Computed values

orthorhombic SnSi₅C₆ [C222], B at the C position (next to 4 Si), 1 in 12 by PET-MAD-S 1.6 (machine-learned potential) => substitutional energy 1.93 eV
tetragonal CoTa₂ [I4/mcm], Pd at the Co position, 1 in 8 by BEEF-vdW => substitutional energy 0.60 eV
hexagonal In₃AuPd₅ [P6₃/mcm], Zn at the Pd position (14-fold site), 1 in 20 by PET-MAD-S 1.6 (machine-learned potential) => substitutional energy 0.26 eV
hexagonal Cu₂MgBa [P6₃/mmc], Ag at the Cu position, 1 in 16 by HSE06 => substitutional energy -0.28 eV
hexagonal Zr₄Mg₃ [P6₃/m], Sn at the Mg position, 1 in 12 by r²SCAN+SOC (remark: doubtful: it includes the strain energy of another functional's geometry) => substitutional energy -1.15 eV
Ca8Sb5Te [I-4], Sn substituting for Sb (site 1 of 2), 1 in 10 by BEEF-vdW (remark: doubtful: it includes the strain energy of another functional's geometry) => substitutional energy 1.31 eV
tetragonal TiLaPO [P4/nmm], Zr at the La position, 1 in 8 by MS-PBEl (remark: doubtful: it includes the strain energy of another functional's geometry) => substitutional energy 1.33 eV
cubic ZrAg₃KSe₄ [P-43m], S at the Se position, 1 in 16 by r2SCAN => substitutional energy -0.22 eV
monoclinic Au₄Ti [C2/m], Pb at the Ti position, 1 in 6 by TM (remark: doubtful: it includes the strain energy of another functional's geometry) => substitutional energy 1.96 eV
CuIrS2 [P21/m], Sn substituting for Ir, 1 in 8 by PBEsol => substitutional energy 0.22 eV
Nb3Au2 [I4/mmm], V substituting for Nb (next to 2 Au and 12 Nb), 1 in 15 by r2SCAN => substitutional energy 0.32 eV
monoclinic SnZrS₂Se₂ [Cc], Sb at the Sn position, 1 in 4 by r2SCAN => substitutional energy 0.59 eV